Calculated properties

HSE06-D3(BJ)//r²SCAN+rVV10 with a ωB97M-V cluster correction predicts that the reaction O-WF5* + ZnEt2 → O-WEtF4* + ZnEtF (ligand swap with a co-reactant; following O-H* + WF6 → O-WF5* + HF; the grafted W is bonded to one O of the surface) on α-cristobalite SiO2(101) with 4.9 single Si-OH groups per nm² (surface supercell of 1.63 nm²) (remark: not checked against measurements) has an adsorption energy prior to reaction, negative for binding of -0.74 eV, a ΔE_rxn from the separated reactants to the separated products of 0.35 eV, a ΔE_rxn from the separated reactants to the adsorbed products, prior to desorption of -1.35 eV and a desorption energy of the volatile product of 1.70 eV.

HSE06-D3(BJ)//r²SCAN+rVV10 with a CCSD(T) cluster correction gives the reaction BH3(g) + Cl* → BH2* + HCl(g) (exchange with a surface group; the two bonds swap partners) at a surface Si atom on Cl-saturated Si(001)-(2×1) surface (simulation cell of area 2.36 nm²) (remark: not checked against measurements) an adsorption energy prior to reaction (negative values indicate binding) of -0.16 eV, a ΔE_rxn (separated reactants → separated products) of 0.73 eV, an energy of the adsorbed products relative to the separated reactants, prior to desorption of 0.42 eV and an energy of desorption of the volatile reaction product of 0.32 eV.